Simulation summary

We ran HISS on an iron dopant on a hafnium site (Fe(Hf)) in hafnon (HfSiO₄) (μ_tot(q = +1) = 7 μB, μ_tot(q = 0) = 6 μB, q = 0 in a metastable atomic configuration) (remark: such values missed their lab check) and found that its vertical emission energy if radiative (electron capture at charge +1) is 5.67 eV and its vertical photoionization energy (hole release from charge +1) is 2.54 eV.

We ran DD-r2SCAN on N on B's site in BN (space group F-43m) (net spin 1 μB at charge -1 and 0 μB at charge -2, in a metastable form at charge -1) (remark: such values missed their lab check) and found that its vertical emission energy if radiative (electron capture at charge -1) is 0.61 eV, its vertical photoionization energy (electron release from charge -2) is 2.33 eV, its vertical emission energy if radiative (hole capture at charge -2) is 4.35 eV and its vertical photoionization energy (hole release from charge -1) is 6.06 eV.

When a silicon vacancy paired with a zirconium dopant on a silicon site (V(Si)–Zr(Si)) in α-quartz SiO₂ (space group P3₂21) (spin-polarized, total moment 1 μB at charge state -1 and 0 μB at charge state -2) is calculated with HSE06 hybrid DFT (remark: the same atoms are lower as another defect; it has rearranged away from the named sites; such energies were too low in their lab check), the vertical emission energy if radiative (electron capture at charge -1) is 1.71 eV, the vertical photoionization energy (electron release from charge -2) is 5.10 eV, the vertical emission energy if radiative (hole capture at charge -2) is 2.72 eV and the vertical photoionization energy (hole release from charge -1) is 6.12 eV.

We ran HSE06 hybrid DFT on an osmium dopant on a titanium site (Os(Ti)) in rutile TiO₂ (space group P4₂/mnm) (spin-polarized, total moment 1 μB at charge state +3 and 2 μB at charge state +2) (remark: depends on the cell's size; such energies were too low in their lab check) and found that its vertical emission energy if radiative (electron capture at charge +3) is 1.48 eV and its vertical photoionization energy (electron release from charge +2) is 3.02 eV.

When Ni on Zr's site in monoclinic ZrO2 (space group P21/c) (net spin 2 μB at charge +2 and 1 μB at charge +1, in a metastable form at charge +1) is calculated with r2SCAN meta-GGA (remark: the same atoms are lower as another defect; one charge would lose its carrier to a band; such energies were too low in their lab check), the vertical emission energy if radiative (electron capture at charge +2) is 3.60 eV.

We ran HISS on a nitrogen dopant on an oxygen site (N(O)) in C-type Y₂O₃ (μ_tot(q = +4) = 1 μB, μ_tot(q = +3) = 2 μB, q = +3 in a metastable atomic configuration) (remark: it has rearranged away from the named sites; one charge is never the lowest (negative U); a lower electronic state was found; such values missed their lab check) and found that its vertical emission energy if radiative (electron capture at charge +4) is 1.84 eV and its vertical photoionization energy (electron release from charge +3) is 4.11 eV.

When hydrogen at an interstitial site paired with a tin dopant on a zinc site (Hᵢ–Sn(Zn)) in ZnO (spin-polarized, total moment 1 μB at charge state +2 and 0 μB at charge state +1) is calculated with HSE06 hybrid DFT (remark: one charge is never the lowest (negative U); the pair isn't bound at some charges; such energies were too low in their lab check), the vertical emission energy if radiative (electron capture at charge +2) is 0.75 eV, the vertical photoionization energy (electron release from charge +1) is 2.47 eV, the vertical emission energy if radiative (hole capture at charge +1) is 0.07 eV and the vertical photoionization energy (hole release from charge +2) is 1.79 eV.

We ran DD-r2SCAN on a carbon dopant on an oxygen site (C(O)) in hexagonal La₂O₃ (spin-polarized, total moment 2 μB at charge state 0 and 1 μB at charge state -1) (remark: such values missed their lab check) and found that its vertical emission energy if radiative (electron capture at charge 0) is 1.71 eV and its vertical photoionization energy (electron release from charge -1) is 3.23 eV.

We ran HISS on a molybdenum dopant on a gallium site (Mo(Ga)) in GaAs (spin-polarized, total moment 2 μB at charge state +1 and 1 μB at charge state 0) (remark: the spin is unsure; such values missed their lab check) and found that its vertical emission energy if radiative (electron capture at charge +1) is 0.73 eV, its vertical photoionization energy (electron release from charge 0) is 0.88 eV, its vertical emission energy if radiative (hole capture at charge 0) is 0.83 eV and its vertical photoionization energy (hole release from charge +1) is 0.99 eV.

We ran HISS on a nitrogen dopant on an oxygen site (N(O)) in theta-Al₂O₃ (O site with 3 Al ligands, mean bond length 1.83 Å, net spin moment 1 μB when the charge is +2 and 0 μB when it is +1, metastable geometry at charge +1) (remark: such values missed their lab check) and found that its vertical emission energy if radiative (electron capture at charge +2) is 3.59 eV, its vertical photoionization energy (electron release from charge +1) is 7.67 eV, its vertical emission energy if radiative (hole capture at charge +1) is 0.17 eV and its vertical photoionization energy (hole release from charge +2) is 4.24 eV.

We ran DD-r2SCAN on a boron dopant on a silicon site (B(Si)) in sinoite (Si₂N₂O) (spin-polarized, total moment 1 μB at charge state 0 and 0 μB at charge state -1) (remark: such values missed their lab check) and found that its vertical emission energy if radiative (electron capture at charge 0) is 4.81 eV, its vertical photoionization energy (electron release from charge -1) is 7.12 eV, its vertical emission energy if radiative (hole capture at charge -1) is 0.93 eV and its vertical photoionization energy (hole release from charge 0) is 3.24 eV.

We ran HISS on a substitutional oxygen impurity (O(C)) in cubic diamond (C) (spin-polarized, total moment 0 μB at charge state +2 and 1 μB at charge state +1) (remark: such values missed their lab check) and found that its vertical emission energy if radiative (electron capture at charge +2) is 4.23 eV, its vertical photoionization energy (electron release from charge +1) is 5.98 eV and its vertical photoionization energy (hole release from charge +2) is 1.79 eV.

We ran DD-r2SCAN on a tungsten dopant on a hafnium site (W(Hf)) in ferroelectric orthorhombic HfO₂ (spin-polarized, total moment 2 μB at charge state 0 and 3 μB at charge state -1) (remark: such values missed their lab check) and found that its vertical emission energy if radiative (electron capture at charge 0) is 0.25 eV, its vertical photoionization energy (electron release from charge -1) is 3.16 eV, its vertical emission energy if radiative (hole capture at charge -1) is 3.72 eV and its vertical photoionization energy (hole release from charge 0) is 6.62 eV.

We ran DD-r2SCAN on nickel at an interstitial site paired with a substitutional aluminum impurity (Niᵢ–Al(Si)) in Si (spin-polarized, total moment 1 μB at charge state 0 and 0 μB at charge state -1) (remark: such values missed their lab check) and found that its vertical emission energy if radiative (electron capture at charge 0) is 0.42 eV, its vertical photoionization energy (electron release from charge -1) is 0.63 eV, its vertical emission energy if radiative (hole capture at charge -1) is 0.52 eV and its vertical photoionization energy (hole release from charge 0) is 0.73 eV.

When an aluminum vacancy paired with a calcium dopant on an aluminum site (V(Al)–Ca(Al)) in AlN (spin-polarized, total moment 1 μB at charge state +1 and 0 μB at charge state 0) is calculated with HSE06 hybrid DFT (remark: the same atoms are lower as another defect; such energies were too low in their lab check), the vertical emission energy if radiative (electron capture at charge +1) is 3.40 eV, the vertical photoionization energy (electron release from charge 0) is 4.87 eV, the vertical emission energy if radiative (hole capture at charge 0) is 0.73 eV and the vertical photoionization energy (hole release from charge +1) is 2.20 eV.

We ran r2SCAN meta-GGA on a silicon vacancy paired with a carbon-on-silicon antisite defect (V(Si)–C(Si)) in 4H-SiC (Si(h)–Si(h) pair, M = 1 μB (q = +1), M = 0 μB (q = 0)) (remark: the same atoms are lower as another defect; may be a broken-symmetry spin state; the spin is unsure; such energies were too low in their lab check) and found that its vertical emission energy if radiative (electron capture at charge +1) is 2.10 eV and its vertical photoionization energy (hole release from charge +1) is 0.51 eV.